Computed values

O vacancy near the interface of orthorhombic Hf₀.₅Zr₀.₅O₂(100) on amorphous Al₂O₃, at a depth of 1.0 Å in amorphous Al₂O₃ from interface 2, with 2 Al and 1 Zr nearest neighbors
functional: hybrid DFT (HSE06)
remark: one site in one model; a lower structure may be missing; this method missed its lab check
Franck–Condon level for the +2 → +1 charge change, measured up from the VBM of orthorhombic Hf₀.₅Zr₀.₅O₂: 4.89 eV
E_relax after vertical transition (+2 → +1): 1.51 eV
Franck–Condon level for the +1 → +2 charge change, measured up from the VBM of orthorhombic Hf₀.₅Zr₀.₅O₂: 1.77 eV
E_relax after vertical transition (+1 → +2): 1.61 eV
ΔQ (+2/+1): 3.7 amu^½ Å